| compound | space group | system | method | remark | result |
|---|---|---|---|---|---|
| monoclinic AsBiPSbSc₄ | P2/m, No. 10 | - | DFT-LDA | doubtful: it includes the strain energy of another functional's geometry | enthalpy of mixing ΔH_mix from the P2/m end members Sc₄AsSb₂Bi and Sc₄AsP₂Bi 76.76 meV/atom |
| monoclinic BiIn₂S₄Sb | P2/m, No. 10 | - | PET-OMAD-S (machine-learned potential) | - | min. optical phonon freq. at Γ (imag. as negative) 17.75 cm^-1 |
| Sr2SbAs5 | Cm | - | HSE06 hybrid DFT | doubtful: it includes the strain energy of another functional's geometry | enthalpy of mixing ΔH_mix from the C2/m end members SrSb₃ and SrAs₃ 7.355 meV/atom |
| rhombohedral AuNi₅Sn₆ | R3̄, No. 148 | under 8 GPa | HSE06 hybrid DFT | - | near-Fermi-level density of states (DOS, window half-width ≈ 0.4 eV) 0.339 states/eV per atom |
| LaBiAl2O6 | R3 | - | DFT (PBEsol) | - | static ε_r 48.6 |
| orthorhombic CaCdSe₅Zn₃ | Imm2, No. 44 | - | r2SCAN meta-GGA | - | electron band mass 0.15 m0 |
| tetragonal Ba₄Ge₄Mg₃Zn | I4̄2m, No. 121 | - | SevenNet-l3i5 (machine-learned potential) | - | G_VRH 14.55 GPa; Young's modulus (Voigt–Reuss–Hill average) 36.59 GPa; highest Γ-point phonon frequency of the simulation cell 207.3 cm^-1; enthalpy of mixing ΔH_mix from the P4/nmm end members BaMgGe and BaZnGe 6.761 meV/atom; ν_VRH 0.258; polycrystalline longitudinal sound velocity 3.106 km/s |
| orthorhombic CdCu₂S₂Se₂Ti | Fmm2, No. 42 | same cell size and shape as Cu₂ZnTiS₂Se₂ | HSE06 hybrid DFT | - | average distance from each atom to its closest neighbor 2.319 angstrom; avg. NN distance at the Cd site (4 neighbors) 2.550 angstrom |
| tetragonal IrRu₂W | P4/mmm, No. 123 | - | DFT (PBEsol) | - | elastic stiffness c13 271.4 GPa; elastic stiffness c33 518.4 GPa; elastic stiffness c44 278.1 GPa; direction-averaged Drude plasma frequency 6.298 eV; ab-plane unscreened plasma frequency 6.285 eV; ħω_p,c 6.326 eV |
| tetragonal AsMg₄P₂Rb | P4/mmm, No. 123 | - | r²SCAN+SOC | - | mean atomic volume 25.1 Å³ per atom |
| rhombohedral Co₃GeY₂ | R3̄m, No. 166 | - | DFT (PBEsol) | - | near-Fermi-level density of states (DOS, window half-width ≈ 0.4 eV) 1.121 states/eV per atom; G_VRH 50.09 GPa; Young's modulus (Voigt–Reuss–Hill average) 134.1 GPa; elastic stiffness c11 234.8 GPa; elastic stiffness c12 74.71 GPa; elastic stiffness c13 101.2 GPa |
| monoclinic AgS₄Sn₂Y | P2/m, No. 10 | uniaxial strain ε = +2% along [001] | PET-OMat-S (machine-learned potential) | - | energy relative to the unstrained structure 2.225 meV/atom; uniaxial tensile stress (negative in compression) 1.522 GPa |